A vanadium dopant on a Zr site (site 3 of 3) in Zr$_{3}$TaWC$_{5}$ [R3m] (substituted fraction x = 1/12) was studied in PBEsol (remark: doubtful: the result may have an error that comes from the set-up or the analysis), where its substitution energy equals 1.35 eV.